[DFT (PBEsol)] (100) YNi4Sb2 surface in No. 136, 11.1 Å film (remark: doubtful: the cells may differ in a second way, such as a distortion that only some of them made, so their differences needn't come from the stated change): surface energy = 1.34 J/m^2
[DFT (r2SCAN)] (10-11) Ca6Sn2O surface in No. 164, 12.3 Å film: surface energy = 0.80 J/m^2
[WC] (11-20) TiCrC surface in No. 160, 7.4 Å film (remark: doubtful: it includes the strain energy of another functional's geometry): surface energy = 3.09 J/m^2
[HSEsol] (10-10) TaMo2N3 surface in No. 162, 8.6 Å film (remark: doubtful: it includes the strain energy of another functional's geometry): surface energy = 2.96 J/m^2
[DFT (r2SCAN)] (010) TaNb3As2P2 surface in No. 8, 5.1 Å film: surface energy = 2.57 J/m^2
[hybrid DFT (HSE06)] (100) Mg2TaN3 surface in No. 36, 5.1 Å film: surface energy = 1.28 J/m^2
[DFT (r2SCAN)] (10-11) HfTi6Sn4 surface in No. 166, 14.3 Å film: surface energy = 1.70 J/m^2
[hybrid DFT (HSE06)] (100) CoNiInSb surface in No. 4, 14.6 Å film (remark: doubtful: it includes the strain energy of another functional's geometry): surface energy = 0.73 J/m^2
[SevenNet-l3i5 (machine-learned potential)] (110) K2NaIrH6 surface in No. 225, 8.5 Å film: surface energy = 0.26 J/m^2
[EAM (force field)] (010) FePd3Cu surface in No. 63, 8.9 Å film: surface energy = 1.69 J/m^2
[AM05] (110) VPt4 surface in No. 87, 13.0 Å film (remark: doubtful: it includes the strain energy of another functional's geometry): surface energy = 2.73 J/m^2
[DFT (LDA)] (11-20) Ra2AsI surface in No. 166, 9.8 Å film (remark: doubtful: it includes the strain energy of another functional's geometry): surface energy = 0.52 J/m^2
[DFT (r2SCAN)] (110) PdNiZnIn surface in No. 216, 6.5 Å film: surface energy = 1.13 J/m^2
[optPBE-vdW] (110) TiNi2Ga surface in No. 123, 8.5 Å film (remark: doubtful: it includes the strain energy of another functional's geometry): surface energy = 1.24 J/m^2
[PET-OMAD-S (machine-learned potential)] (110) MgTaRu2 surface in No. 225, 6.6 Å film: surface energy = 2.43 J/m^2
[DFT (PBEsol)] (11-20) ordered Ba0.5Ca0.5As surface in No. 187, 11.8 Å film: surface energy = 0.79 J/m^2
[r2SCAN+SOC] (110) Y4ScS4 surface in No. 87, 11.9 Å film: surface energy = 1.08 J/m^2
[hybrid DFT (HSE06)] (110) Ir4Rh surface in No. 87, 12.8 Å film (remark: doubtful: it includes the strain energy of another functional's geometry): surface energy = 3.55 J/m^2
[r2SCAN+SOC] (110) Ba3Ag4Sn2 surface in No. 12, 8.9 Å film (remark: doubtful: it includes the strain energy of another functional's geometry): surface energy = 0.76 J/m^2
[GAM] (11-20) SrCuBi surface in No. 194, 6.9 Å film (remark: doubtful: it includes the strain energy of another functional's geometry): surface energy = 0.51 J/m^2
[MACE-MPA-0 (machine-learned potential)] (10-10) SrPb2Te3 surface in No. 164, 11.9 Å film: surface energy = 0.37 J/m^2
[hybrid DFT (HSE06)] (11-20) WMoCr surface in No. 156, 6.5 Å film (remark: doubtful: it includes the strain energy of another functional's geometry): surface energy = 3.67 J/m^2
[SevenNet-0+D3(BJ) (machine-learned potential)] (10-10) ordered Ba0.5Ca0.5F surface in No. 166, 6.3 Å film: surface energy = 0.36 J/m^2
[optB88-vdW] (100) HfTa2Ge2 surface in No. 127, 13.9 Å film (remark: doubtful: it includes the strain energy of another functional's geometry): surface energy = 2.26 J/m^2